{"compound": "amorphous InGaZnO_x (In/Ga/Zn molar ratio 1/1/4)", "system": "O atom (bonded to 1 Ga and 3 Zn; 2.81 Å from the defect) at an O vacancy with one H 2.9 Å away (charge -1; as H on metal; the missing O was bonded to 4 Zn; the metals nearest to the vacant site are Zn at 1.1 Å, Zn at 1.6 Å, Zn at 2.2 Å, Zn at 3.2 Å and Zn at 3.3 Å)", "method": "r2SCAN meta-GGA", "remark": "not checked against measurements; a learned potential made the glass; metals trap two of the electrons, and in HSE06 such forms are almost never as stable as charge +1; includes a lasting rearrangement of the glass; without the cell's charged background, about 0.2 eV higher per unit of positive charge; with the core hole its sign may differ", "initial-state O 1s binding-energy shift (relative to its element's mean in the defect-free film) [eV]": 0.20, "initial-state O 1s binding-energy shift (relative to the same atom without the defect) [eV]": 0.14}
{"compound": "amorphous InGaZnO_x (In/Ga/Zn molar ratio 1/4/1)", "system": "O atom (bonded to 2 Ga and 1 Zn; 3.55 Å from the defect) at interstitial H (charge -1; as a hydroxyl; nearest metals Zn at 2.4 Å, Ga at 2.4 Å, Ga at 2.4 Å, Ga at 2.5 Å and Ga at 2.7 Å)", "method": "r2SCAN meta-GGA", "remark": "not checked against measurements; a learned potential made the glass; metals trap two of the electrons, and in HSE06 such forms are almost never as stable as charge +1; includes a lasting rearrangement of the glass; without the cell's charged background, about 0.2 eV higher per unit of positive charge; with the core hole its sign may differ", "initial-state O 1s binding-energy shift (relative to its element's mean in the defect-free film) [eV]": 0.00, "initial-state O 1s binding-energy shift (relative to the same atom without the defect) [eV]": -0.07}
{"compound": "amorphous indium zinc oxide with an atomic In:Zn ratio of 5:1", "system": "O atom (bonded to 4 In; to 3 In without the defect; 2.83 Å from the defect) at interstitial H (charge -1; as a hydroxyl; nearest metals Zn at 2.5 Å, In at 2.6 Å, In at 2.6 Å, In at 2.7 Å and In at 3.1 Å)", "method": "r2SCAN meta-GGA", "remark": "not checked against measurements; a learned potential made the glass; it may ionize in a larger cell; metals trap two of the electrons, and in HSE06 such forms are almost never as stable as charge +1; includes a lasting rearrangement of the glass; without the cell's charged background, about 0.2 eV higher per unit of positive charge; with the core hole its sign may differ", "initial-state O 1s binding-energy shift (relative to its element's mean in the defect-free film) [eV]": 0.02, "initial-state O 1s binding-energy shift (relative to the same atom without the defect) [eV]": -0.12}
{"compound": "amorphous InGaZnO_x (In/Ga/Zn molar ratio 2/1/3)", "system": "O atom (bonded to 1 In, 2 Ga and 1 Zn; 3.09 Å from the defect) at interstitial H (charge -1; as a hydroxyl; nearest metals Ga at 2.3 Å, In at 2.7 Å, Zn at 2.7 Å, In at 2.9 Å and In at 3.0 Å)", "method": "r2SCAN meta-GGA", "remark": "not checked against measurements; a learned potential made the glass; the structure isn't a minimum in HSE06; it may ionize in a larger cell; metals trap two of the electrons, and in HSE06 such forms are almost never as stable as charge +1; without the cell's charged background, about 0.2 eV higher per unit of positive charge; with the core hole its sign may differ", "initial-state O 1s binding-energy shift (relative to its element's mean in the defect-free film) [eV]": 0.64, "initial-state O 1s binding-energy shift (relative to the same atom without the defect) [eV]": -0.04}
{"compound": "amorphous Ga-Zn oxide (Ga:Zn = 1:5)", "system": "O atom (bonded to 3 Zn; to 1 Ga and 3 Zn without the defect; 1.99 Å from the defect) at an O vacancy (charge +2; the missing O was bonded to 1 Ga and 2 Zn; nearest metals Zn at 1.8 Å, Zn at 1.8 Å, Ga at 2.9 Å, Zn at 3.1 Å and Zn at 3.5 Å)", "method": "r2SCAN meta-GGA", "remark": "not checked against measurements; a learned potential made the glass; without the cell's charged background, about 0.2 eV higher per unit of positive charge; with the core hole its sign may differ", "initial-state O 1s binding-energy shift (relative to its element's mean in the defect-free film) [eV]": 0.23, "initial-state O 1s binding-energy shift (relative to the same atom without the defect) [eV]": -0.02}
{"compound": "amorphous InGaZnO_x (In/Ga/Zn molar ratio 1/1/2)", "system": "O atom (bonded to 1 Ga and 2 Zn; 2.92 Å from the defect) at an O vacancy holding one H (charge +1; as H on metal; the missing O was bonded to 1 Ga and 2 Zn; nearest metals Ga at 1.9 Å, Zn at 1.9 Å, Zn at 2.5 Å, Ga at 3.3 Å and Zn at 3.4 Å)", "method": "r2SCAN meta-GGA", "remark": "not checked against measurements; a learned potential made the glass; without the cell's charged background, about 0.2 eV higher per unit of positive charge; with the core hole its sign may differ", "initial-state O 1s binding-energy shift (relative to its element's mean in the defect-free film) [eV]": -0.01, "initial-state O 1s binding-energy shift (relative to the same atom without the defect) [eV]": 0.29}
{"compound": "amorphous InGaZnO_x (In/Ga/Zn molar ratio 3/1/2)", "system": "O atom (bonded to 2 In and 2 Zn; 3.78 Å from the defect) at an O vacancy with one H 2.1 Å away (charge -1; as H on metal; the missing O was bonded to 3 In; the metals nearest to the vacant site are In at 1.8 Å, In at 2.1 Å, In at 2.5 Å, In at 3.7 Å and In at 3.7 Å)", "method": "r2SCAN meta-GGA", "remark": "not checked against measurements; a learned potential made the glass; the structure isn't a minimum in HSE06; it may ionize in a larger cell; metals trap two of the electrons, and in HSE06 such forms are almost never as stable as charge +1; without the cell's charged background, about 0.2 eV higher per unit of positive charge; with the core hole its sign may differ", "initial-state O 1s binding-energy shift (relative to its element's mean in the defect-free film) [eV]": -0.10, "initial-state O 1s binding-energy shift (relative to the same atom without the defect) [eV]": -0.07}
{"compound": "amorphous InGaZnO_x (In/Ga/Zn molar ratio 5/1/3)", "system": "O atom (bonded to 1 Ga and 2 Zn; 2.87 Å from the defect) at interstitial H (charge -1; as a hydroxyl; nearest metals Zn at 2.5 Å, Zn at 2.8 Å, In at 2.8 Å, In at 2.8 Å and Zn at 2.8 Å)", "method": "r2SCAN meta-GGA", "remark": "not checked against measurements; a learned potential made the glass; it may ionize in a larger cell; metals trap two of the electrons, and in HSE06 such forms are almost never as stable as charge +1; includes a lasting rearrangement of the glass; without the cell's charged background, about 0.2 eV higher per unit of positive charge; with the core hole its sign may differ", "initial-state O 1s binding-energy shift (relative to its element's mean in the defect-free film) [eV]": -0.21, "initial-state O 1s binding-energy shift (relative to the same atom without the defect) [eV]": -0.08}
{"compound": "amorphous In2O3", "system": "O atom (bonded to 3 In; 2.53 Å from the defect) at an O vacancy (charge +2; the missing O was bonded to 4 In; nearest metals In at 2.5 Å, In at 2.5 Å, In at 2.5 Å, In at 2.7 Å and In at 3.5 Å)", "method": "r2SCAN meta-GGA", "remark": "not checked against measurements; a learned potential made the glass; without the cell's charged background, about 0.2 eV higher per unit of positive charge; with the core hole its sign may differ", "initial-state O 1s binding-energy shift (relative to its element's mean in the defect-free film) [eV]": 0.01, "initial-state O 1s binding-energy shift (relative to the same atom without the defect) [eV]": 0.47}
{"compound": "amorphous gallium zinc oxide with an atomic Ga:Zn ratio of 1:1", "system": "O atom (bonded to 1 Ga and 3 Zn; 2.61 Å from the defect) at an O vacancy (charge 0; the missing O was bonded to 1 Ga and 3 Zn; nearest metals Zn at 1.5 Å, Zn at 1.6 Å, Zn at 1.9 Å, Ga at 1.9 Å and Zn at 3.7 Å)", "method": "r2SCAN meta-GGA", "remark": "not checked against measurements; a learned potential made the glass; with the core hole its sign may differ", "initial-state O 1s binding-energy shift (relative to its element's mean in the defect-free film) [eV]": 0.31, "initial-state O 1s binding-energy shift (relative to the same atom without the defect) [eV]": 0.22}
{"compound": "amorphous indium zinc oxide with an atomic In:Zn ratio of 1:2", "system": "O atom (bonded to 1 In and 3 Zn; 3.13 Å from the defect) at an O vacancy with one H 4.2 Å away (charge -1; as H on metal; the missing O was bonded to 2 In and 2 Zn; the metals nearest to the vacant site are In at 1.6 Å, Zn at 2.0 Å, Zn at 2.5 Å, In at 3.1 Å and Zn at 3.3 Å)", "method": "r2SCAN meta-GGA", "remark": "not checked against measurements; a learned potential made the glass; it may ionize in a larger cell; metals trap two of the electrons, and in HSE06 such forms are almost never as stable as charge +1; without the cell's charged background, about 0.2 eV higher per unit of positive charge; with the core hole its sign may differ", "initial-state O 1s binding-energy shift (relative to its element's mean in the defect-free film) [eV]": 0.61, "initial-state O 1s binding-energy shift (relative to the same atom without the defect) [eV]": 0.30}
{"compound": "amorphous InGaZnO_x (In/Ga/Zn molar ratio 2/3/1)", "system": "O atom (of a hydroxyl; neighbours Ga at 2.03 Å (which has 5 O), Ga at 2.05 Å (6 O), Ga at 2.28 Å (6 O); H at 0.978 Å; 0.98 Å from the defect) at interstitial H (charge +1; as a hydroxyl; nearest metals Ga at 2.4 Å, Ga at 2.5 Å, In at 2.7 Å, Ga at 2.9 Å and Ga at 3.0 Å)", "method": "r2SCAN meta-GGA", "remark": "not checked against measurements; a learned potential made the glass; without the cell's charged background, about 0.2 eV higher per unit of positive charge; with the core hole its sign may differ", "initial-state O 1s binding-energy shift (relative to its element's mean in the defect-free film) [eV]": 0.64, "initial-state O 1s binding-energy shift (relative to the same atom without the defect) [eV]": 1.55}
{"compound": "amorphous InGaZnO_x (In/Ga/Zn molar ratio 4/1/1)", "system": "O atom (bonded to 2 In, 1 Ga and 1 Zn; 3.15 Å from the defect) at interstitial H (charge -1; as H on metal; nearest metals Zn at 1.7 Å, In at 1.8 Å, Ga at 2.8 Å, In at 3.3 Å and In at 3.4 Å)", "method": "r2SCAN meta-GGA", "remark": "not checked against measurements; a learned potential made the glass; usually not the lowest form at this charge; without the cell's charged background, about 0.2 eV higher per unit of positive charge; with the core hole its sign may differ", "initial-state O 1s binding-energy shift (relative to its element's mean in the defect-free film) [eV]": 0.44, "initial-state O 1s binding-energy shift (relative to the same atom without the defect) [eV]": 0.01}
{"compound": "amorphous In-Ga-Zn oxide (In:Ga:Zn = 10:1:1)", "system": "O atom (bonded to 3 In and 1 Zn; 3.96 Å from the defect) at an O vacancy (charge +2; the missing O was bonded to 4 In; nearest metals In at 2.1 Å, In at 2.2 Å, In at 2.5 Å, In at 2.7 Å and In at 3.0 Å)", "method": "r2SCAN meta-GGA", "remark": "not checked against measurements; a learned potential made the glass; includes a lasting rearrangement of the glass; without the cell's charged background, about 0.2 eV higher per unit of positive charge; with the core hole its sign may differ", "initial-state O 1s binding-energy shift (relative to its element's mean in the defect-free film) [eV]": -0.04, "initial-state O 1s binding-energy shift (relative to the same atom without the defect) [eV]": 0.42}
{"compound": "amorphous indium gallium oxide with an atomic In:Ga ratio of 1:5", "system": "O atom (bonded to 3 Ga; 3.78 Å from the defect) at an O vacancy holding two H (charge +2; as one H on metal and a hydroxyl; the missing O was bonded to 3 Ga; nearest metals Ga at 1.9 Å, Ga at 2.2 Å, Ga at 2.3 Å, In at 3.5 Å and Ga at 3.7 Å)", "method": "r2SCAN meta-GGA", "remark": "not checked against measurements; a learned potential made the glass; without the cell's charged background, about 0.2 eV higher per unit of positive charge; with the core hole its sign may differ", "initial-state O 1s binding-energy shift (relative to its element's mean in the defect-free film) [eV]": 0.54, "initial-state O 1s binding-energy shift (relative to the same atom without the defect) [eV]": 0.09}
{"compound": "amorphous indium gallium oxide with an atomic In:Ga ratio of 1:1", "system": "O atom (bonded to 3 In; 3.24 Å from the defect) at an O vacancy (charge 0; the missing O was bonded to 3 In and 1 Ga; nearest metals In at 1.6 Å, In at 2.0 Å, Ga at 2.4 Å, In at 2.4 Å and In at 3.7 Å)", "method": "r2SCAN meta-GGA", "remark": "not checked against measurements; a learned potential made the glass; with the core hole its sign may differ", "initial-state O 1s binding-energy shift (relative to its element's mean in the defect-free film) [eV]": -0.10, "initial-state O 1s binding-energy shift (relative to the same atom without the defect) [eV]": -0.29}